DFT results

When antipolar orthorhombic (Pbca) ZrO2 with La on 12.5% of the cation sites, Ti on 6.25% of the cation sites and compensating vacancies on 3.12% of the O sites (stress-free, one quasi-random Zr26La4Ti2O62 cell) is calculated with DFT-r2SCAN (remark: not checked against measurements), the calculated E_g (counting any defect levels) is 3.57 eV.
When monoclinic (P21/c) ZrO2 with Al on 12.5% of the cation sites and Nb on 12.5% of the cation sites (stress-free, one quasi-random Zr24Al4Nb4O64 cell) is calculated with HSE06 on r2SCAN+rVV10 geometries (remark: not checked against measurements), the calculated E_g (counting any defect levels) is 4.42 eV.